Calculated properties

Crystal & Symmetry & Method & Remark & net magnetization [μ_B/atom] \\
\hline
ureyite (CrNaSi$_2$O$_6$) & - & r²SCAN & - & 0.30 \\
orthorhombic CuK$_2$SbSe$_4$ & C222 & r2SCAN+rVV10 & - & 0.00 \\
monoclinic VZrSe$_4$ & P2/m & r²SCAN & the magnetic order is undecided & 0.18 \\
CaLuNi3Si5 & Ima2 & GGA-PBE & - & 0.00 \\
monoclinic ZnS$_2$O$_7$ & C2/c & r²SCAN & - & 0.00 \\
triclinic SnRb$_4$O$_4$ & P$\bar{1}$ & GGA-PBE & - & 0.00 \\
tetragonal FeCrGe$_3$ & P$\bar{4}$c2 & r²SCAN & - & 0.40 \\
Ti4V3C2N5 & I4/mmm & r²SCAN & - & 0.00 \\
triclinic C$_4$N$_4$S$_2$Cl$_6$ & P$\bar{1}$ & r2SCAN+D4 & - & 0.00 \\
trigonal FeMnF$_6$ & P$\bar{3}$ & r2SCAN+U & - & 0.29 \\
monoclinic PtCoBa$_2$O$_6$ & C2/m & r2SCAN+U & - & 0.00 \\
Fe8Ga2C & Cmmm & r²SCAN & the magnetic order is undecided & 0.93 \\